DFT results

[DFT-r2SCAN] RhPd12Ag3 (P4/mmm): magnetic moment on the rhodium atom = 1.38 μ_B
[DFT-r2SCAN] ordered Mg0.5Zn0.5Ni (P4/mmm): PDOS(EF) of nickel 3d orbitals per eV per atom of Ni = 0.27, PDOS(EF) of zinc 3d orbitals per eV per atom of Zn = 0.012